Computed values

gaseous La(vinyl)3⁻, doublet, anion of: trivinyllanthanum
functional: ωB97X-D3(BJ)
zero-point energy: 3.248 eV

monoclinic ZrO2 (space group #14), Ni_{Zr}, charge -1, spin 1/2, about C1 symmetry, nucleus: Zr with 7 O at 2.05 to 2.30 Å, 3.8 Å from the atom with the most spin
functional: PBEsol on HSE06 geometries
net spin on the atom (in its Voronoi cell): -0.001 electrons

Zr2Si (space group #140), chemical (antisite) disorder, chemical long-range order 0.74 on a scale from 0 for random to 1 for ordered
functional: DFT-PBEsol
density of states at the Fermi level: 0.67 states/(eV atom)
energy above the perfect crystal: 0.236 eV/atom

amorphous ZrO2 on amorphous Al2O3, O atom (bonded to 2 Al at 1.73 to 1.76 Å with an angle of 115°; 3.3 Å from the defect's centre; 4.7 Å into the amorphous Al2O3 from the other interface) at an O vacancy (charge 0; 5.2 Å into the amorphous Al2O3 from the interface) in a stack
functional: PBEsol ΔSCF on HSE06 geometries
remark: atoms' shifts narrowly missed their lab check; one small model of the interface; includes this model's interface dipole
core-level O 1s binding-energy shift (relative to the mean line inside the amorphous ZrO2 without the defect): 0.28 eV
initial-state part of the O 1s shift (relative to the mean line inside the amorphous ZrO2 without the defect): -0.65 eV
final-state (screening) part of the O 1s shift (relative to the mean line inside the amorphous ZrO2 without the defect): 0.93 eV

interstitial H in amorphous In-W-Zn-O with an In:W:Zn atomic ratio of 3:1:2, 155-atom supercell, sample 2, E_F at the CBM, referenced to ½H2
functional: DD-PBE0
remark: a learned potential made the glass; the activation energy is too high, to judge by measurements on In-Ga-Zn oxides
lowest formation energy plus long-range migration barrier (charge +1): 0.96 eV

amorphous Ga2O3, O atom (bonded to 3 Ga; 3.69 Å from the defect) at interstitial H (charge +1; as a hydroxyl; nearest metals Ga at 2.4 Å, Ga at 2.5 Å, Ga at 2.5 Å, Ga at 2.6 Å and Ga at 3.0 Å)
functional: LAK on r2SCAN geometries
remark: such values missed their lab check; a learned potential made the glass
quadrupole coupling C_Q of ¹⁷O: 5.58 MHz

Mo (space group #229), complex of substitutional W_Mo with off-centre F_Mo, 108-atom host supercell
functional: DFT-r2SCAN
W-F distance (in the most stable configuration found): 4.17 Å

Br-covered buckled-dimer Si0.5Ge0.5(100)-p(2×2) (8.2 Br per nm², starting from the bare surface), removal of one surface atom as SiBr4(g), 1.23 nm^2 surface supercell
functional: RPBE//r2SCAN+rVV10
remark: not checked against measurements; a rebuilt layer, which a real surface needn't reach; an upper bound; one random arrangement of the alloy
removal energy (at the easiest site found, with any ligands taken from the surface): 1.22 eV

a-In–Ga–Zn–O with cation ratio In:Ga:Zn = 1:2:1, O atom (bonded to 2 In and 1 Zn at 1.97 to 2.12 Å), undefected host, quenched structure no. 7
functional: r2SCAN with semicore states
remark: such values missed their lab check; a learned potential made the glass
quadrupole coupling C_Q of ¹⁷O: -3.75 MHz

TiAl (space group #123), isolated 1.16 nm thick (111) slab, hkl and uvw in the 4-atom cell basis, number of atomic layers = 5, temperature 300 K, transport direction [11-2]
functional: PBEsol on rescaled r2SCAN geometries
remark: not checked against measurements
ballistic conductance per width: 7.46 G₀/nm
ballistic conductance per cross-sectional area: 0.503 ×10¹⁵ S/m²
ratio to the bulk's ballistic conductance per area: 0.598
ratio to the bulk's conductivity (at the same constant relaxation time): 0.366
share of the ballistic conductance in the majority spin channel: 55 %

bare α-Al2O3(0001), C atom (in C3H9OSi; bonded to 3 H and Si; one of 2 alike) of reacted SiMe3(OMe) (split into C3H9OSi (on Al and O) and CH3 (on Al)), coverage 0.73 per nm²
functional: HSE06 ΔSCF on r2SCAN+rVV10 geometries
remark: not checked against measurements; other products may be lower
core-level C 1s binding-energy shift (relative to C bonded to 3 H and Si in gaseous SiMe3(OMe)): -0.40 eV

GeSe2 with an amorphous structure, one CO molecule, at the bottleneck of one simulation cell, centered 2.15 Å from the nearest atom of the unperturbed glass, shortest guest–host contact C···Se 3.03 Å
functional: r2SCAN+rVV10
remark: not checked against measurements; a learned potential made the glass
barrier to permeation (highest point of the easiest path through the glass, relative to the free gas): 0.41 eV
barrier to diffusion (highest point of the easiest path through the glass, relative to the lowest site): 0.68 eV
zero-point correction to the barrier to permeation: 0.03 eV

orthorhombic (Pca2_1) Hf0.5Zr0.5O2(001) ferroelectric capacitor with Ti-terminated TiN(111) electrodes at zero bias, 8 cation planes thick, ordered alloy, rock-salt TiN strained to fit the film, abrupt single-domain model, polarization counted from cubic fluorite, with Y in place of all the outermost cations and 1/2 O removed for each outermost cation at its top interface, polarized away from the top interface, at the interface that the polarization points toward
functional: r2SCAN+rVV10
remark: not checked against measurements; the film became distorted at an interface; the film reconstructed here
distance from the film's outermost cations to the electrode's first plane: 2.65 Å
buckling of the electrode's first plane: 0.17 Å
Bader charge of the nearer half of the electrode: 5.91 e/nm²
mean Bader charge of the film's outermost O: -1.42 e
greatest height of the film's O beyond its outermost cations: 1.56 Å

fluorine-terminated m-ZrO2(-111) with a F surface density of 18.0 nm⁻², reaction Zr* + 4 F* + Sn(acac)2(g) → Zr vacancy + ZrF3(acac)(g) + SnF(acac)(g) at a top Zr atom (originally bonded to 6 F; already out on the surface, 6.4 Å from its lattice site), after surface restructuring, in a cell of 1.33 nm²
functional: r2SCAN+rVV10
remark: this method missed its lab check on which materials etch; the surface has many rebuilt forms, and lower ones may exist; the surface is metastable, as it has a lower form
overall reaction energy per atom removed: 2.07 eV

orthorhombic (Pca2_1) ZrO2(001) ferroelectric capacitor with Ti-terminated TiN(111) electrodes at zero bias, 8 cation planes thick, rock-salt TiN strained to fit the film, abrupt single-domain model, polarization counted from cubic fluorite, with 1/2 O added for each outermost cation at its top interface, polarized toward the top interface
functional: PBEsol on r2SCAN+rVV10 geometries
remark: not checked against measurements; includes any change in the interface's reconstruction
energy change from the stoichiometric interface (relative to O2 at 0 K, uncorrected): -5.46 eV per O added

fragmentation CHCHCHCHC(a) → CHCHC(a) + C2H2(a) on (210)-oriented HfSi with silicon termination (axis convention b < c < a)
functional: RPBE//rev-vdW-DF2
remark: not checked against measurements
reaction energy (each species adsorbed separately): 0.47 eV

Sc segregant at the N-terminated Mo(110)/TiN(111) coincidence interface, solute coverage 1 atom per 0.98 nm², 14:13 coincidence cell, 0.8° rotation, TiN strained 0.2% and -2.7%
functional: DFT-PBEsol
remark: not checked against measurements; an idealized interface, with no sites tried inside the TiN
segregation energy from a substitutional site in bulk Mo (negative if bound) (most stable site): -1.66 eV

amorphous InGaZnO4 surface carrying 6.9 × 10¹⁴ OH/cm², band of the O-H stretch of hydrogen-bonded OH bonded to Ga and In (one mode per cell) at the reacting site after the step O-MoO2Cl* + H2O → O-MoO2(OH)* + HCl (earlier: MoO2Cl2 binds at O-H and loses Cl as HCl), supercell cross-section 1.2 nm²
functional: r2SCAN+rVV10
remark: such values missed their lab check in r2SCAN+rVV10; one small patch, and a learned potential made the glass; the product may have lower forms; rough for a hydrogen-bonded group
anharmonic wavenumber (Morse estimate): 3389 cm-1

amorphous Ga-Zn oxide (Ga:Zn = 1:1), Zn atom (bonded to 4 O; 3.57 Å from the defect) at an O vacancy (charge +2; the missing O was bonded to 2 Ga and 2 Zn; nearest metals Ga at 1.9 Å, Zn at 2.2 Å, Zn at 2.3 Å, Ga at 3.3 Å and Zn at 3.6 Å)
functional: DFT-r2SCAN
remark: such values missed their lab check; a learned potential made the glass; includes a lasting rearrangement of the glass
quadrupole coupling C_Q of ⁶⁷Zn: 34.8 MHz
field-gradient asymmetry η: 0.56

aqueous-phase scission of the tin–oxygen bond in Sn(OH)3-OSn(OH)3 (a molecular model for SnO2) by H2O2 (whose oxygen–oxygen bond stays intact), 3 additional explicit water molecules, 1 M etchant, alternative to the lowest pathway found, incoming group binds to the metal first
functional: ωB97M-V/SMD//B3LYP-D4
remark: this method missed its lab check; rough, as a constrained structure stands in for a saddle; the metal has fewer neighbors than in many solids, so may react far more easily than its film; the metal may hold too few waters; ωB97M-V's barriers on metals are below measured ones; forms with a further bridge, which can be much lower, were left out
Gibbs energy barrier at 25 °C (largest rise from the reactants or any minimum reached first): 43.8 kJ/mol

Ga at the As site near the interface of pseudomorphic In0.5Ga0.5As on an InP(001) substrate, 1.0 Å into the In0.5Ga0.5As from interface 1, at a site bonded to 1 Ga + 3 In, Fermi level at the VBM of In0.5Ga0.5As, against α-Ga and grey As
functional: HISS
remark: one site in one model; a hybrid's energy for a metal is a doubtful reference; not checked against measurements
formation energy (charge -1): 2.97 eV
formation energy (charge -2): 3.98 eV

gaseous GaH2, name: gallium dihydride
functional: binary-encounter-Bethe (BEB) theory on G0W0 levels//ωB97X-D3(BJ)
remark: not checked against measurements
total electron-impact ionization cross section at 50 eV: 4.49 Å²
total electron-impact ionization cross section at 70 eV: 4.55 Å²
total electron-impact ionization cross section at 100 eV: 4.31 Å²
total electron-impact ionization cross section at 200 eV: 3.45 Å²
total electron-impact ionization cross section at 500 eV: 2.19 Å²
total electron-impact ionization cross section at 1000 eV: 1.41 Å²

RuSi (space group #221), Sn_{Ru}, chemical potentials bounded by the elemental phases or spontaneous vacancy formation, competing compounds not considered
functional: DFT-r2SCAN
remark: not checked against measurements; may not be converged with the cell's size
solution energy (Ru-rich, Sn from bulk Sn): 5.32 eV
solution energy (Si-rich, Sn from bulk Sn): 5.05 eV

anatase TiO2:Ga (2 Ga replacing Ti, 1 O vacancy, 24-formula-unit cell), most favorable arrangement found, cell and ions relaxed, space group Pm, axes referred to ideal anatase, a ≤ b
functional: PBEsol on r2SCAN+rVV10 geometries
remark: not checked against measurements
mean Born effective charge of O along a: -3.15 e
mean Born effective charge of O along b: -3.03 e
mean Born effective charge of O along c: -2.79 e

OH-terminated 4H-SiC(0001), one OH per outermost Si atom, ordered monolayer of the silanetriol C11H26O4Si (O-H* + R-Si(OH)3 → O-Si(OH)2R* + H2O, R = 11-hydroxyundecyl), packing density 3.49 molecules/nm², 2 per supercell
functional: rev-vdW-DF2
remark: on the hexagonally stacked one of this polytype's two terraces; the silanes aren't cross-linked
number of gauche bonds in the tails: 0 per cell
mean number of bonds to the surface: 1 per molecule
mean bond length from the molecule's Si to the surface's O: 1.67 Å

As monovacancy near the interface of Al2O3-capped, In-terminated InAs(001), at 5.1 Å into InAs off interface 1, the cation-terminated InAs (001) upper face bordering Al2O3, with bonds to 4 In
functional: DFT-r2SCAN
remark: one site in one model; the same calculation in HSE06 missed its lab check
effective correlation energy U (charge 0): -0.22 eV
effective correlation energy U (charge -1): 0.58 eV

clean 2×2-reconstructed AlN(0001) with aluminum adatoms, neutral P atom on N's site, slab area 1.00 nm² per cell
functional: r2SCAN+rVV10
remark: this method missed its lab check
segregation energy from the sixth atomic layer to the second atomic layer (negative if favourable): -2.18 eV

[Mg(SO4)(OH)(H2O)4]- (solvent: water), octahedral, singlet, ligand bound by 1 sulfuryl O; ligand, in any protonation state: sulfate
functional: ωB97M-V/SMD//B3LYP-D4 with 12 explicit outer waters
total intrinsic atomic orbital charge on the outer waters: -0.30 e

monoclinic HfO2 (space group P21/c), C on O's site next to a vacancy of O, on the O site with 3 Hf neighbours at a mean 2.08 Å and the O site with 3 Hf neighbours at a mean 2.08 Å, net spin 1 μB at charge +3 and 0 μB at charge +2, in a metastable form at charge +2
functional: DFT-HSE06
remark: it has rearranged away from the named sites; one charge is never the lowest (negative U); such values missed their lab check
emission width at 0 K (electron capture at charge +3): 0.46 eV

adsorbed NbCl5 on the silicon-terminated (10-12) surface of NbSi2 already bearing 6.5 CH3 per square nanometer, cell cross-section 1.53 nm^2
functional: optB88-vdW//rev-vdW-DF2
remark: the same calculation in rev-vdW-DF2 missed its lab check on clean surfaces; the surface itself rearranges; includes a transfer of charge that depends on the cell, and is probably overstated; it may split as it lands; may include a further rebuilding of the surface; the clean surface was searched harder than the layer; it binds differently on the clean surface
change in adsorption energy from the clean surface (positive if weaker): 1.28 eV

clean (2×2) adatom-reconstructed Si(111) surface, with rest atoms, after uptake of 7.8 Cl atoms/nm², 1.53 nm^2 surface supercell
functional: r2SCAN+rVV10
remark: a rebuilt layer, which a real surface needn't reach
mean Bader charge before the modification (surface Si bonded to 1 Cl of the added atoms): 0.01 e
mean Bader charge after the modification (surface Si bonded to 1 Cl of the added atoms): 0.70 e
mean length of the intact back bonds to Si before the modification (surface Si bonded to 1 Cl of the added atoms): 2.394 Å
mean length of the intact back bonds to Si after the modification (surface Si bonded to 1 Cl of the added atoms): 2.347 Å

diamond (C), substitutional Mn, net spin 2 μB at charge +1 and 1 μB at charge 0
functional: DFT-HSE06
mass-weighted displacement ΔQ between the charge states (+1/0): 0.19 amu^½ Å
largest displacement of an atom between the charge states (+1/0): 0.02 Å